DFT results

At the HSE06+D3(BJ) level, a bismuth substitutional on tin (Bi_Sn) (site 2 of 4) in monoclinic ordered SnS1.5Te0.5 (Pm) (substitution level 1/8) shows a density of states within about 0.4 eV of the Fermi level of 0.163 states/eV per atom.
At the HISS level, an iron substitutional on palladium (Fe_Pd) (next to 3 Au, 5 Mg and 4 Pd) in triclinic Au4Mg4Pd5 (P-1) (substitution level 1/10) shows a density of states within about 0.4 eV of the Fermi level of 0.260 states/eV per atom, a spin polarisation near the Fermi level of -1.43 %, a net spin moment of the cell of 3.651 μB and a largest spin moment on one atom of 3.631 μB.
At the PBEsol level, orthorhombic CoCu2PbSe4 (Fmm2) shows a density of states within about 0.4 eV of the Fermi level of 0.614 states/eV per atom, a spin polarisation near the Fermi level of -9.61 % and a largest spin moment on one atom of 1.510 μB.
According to PBEsol, tetragonal AgLa2Ni4P3 (P-4m2) has a density of states within about 0.4 eV of the Fermi level of 0.572 states/eV per atom.
At the MGGAC level, hexagonal C2InSeZr4 (P-6m2) shows a density of states within about 0.4 eV of the Fermi level of 0.234 states/eV per atom.
At the HISS level, Cl substituting for Se (4-fold site) in Rh4InSe8 (I-4m2) (1 in 16) shows a density of states within about 0.4 eV of the Fermi level of 0.341 states/eV per atom.
At the r2SCAN level, cubic Ba2FeHfO6 (Fm-3m) shows a density of states within about 0.4 eV of the Fermi level of 0.165 states/eV per atom, a spin polarisation near the Fermi level of 90.41 % and a largest spin moment on one atom of 3.424 μB.
At the HISS level, La substituting for Y (next to 3 As and 3 Bi) in Y6As2SbBi3 (P-1) (1 in 18) shows a density of states within about 0.4 eV of the Fermi level of 0.087 states/eV per atom.